DFT results

[PBEsol ΔSCF on r²SCAN+rVV10 geometries] α-cristobalite SiO2(101) with 4.9 single silanols per nm², surface O atom (bonded to Si, and to Hf of the adsorbate; 0.3 Å below the adsorbate-free surface's top heavy atom) beside the adsorbed product of the step O-Hf(OMe)3* → O-HfH(OMe)2* + H2C=O (earlier: Hf(OMe)4 monomer binds at O-H and loses OMe as MeOH), coverage 0.61 per nm² (remark: its lab check passed, but had no case like this; the product may have lower forms): O 1s XPS binding energy referred to the vacuum level of the surface before adsorption and calibrated to a single measured peak = 537.19 eV, ΔEB(O 1s) relative to the substrate line = -0.75 eV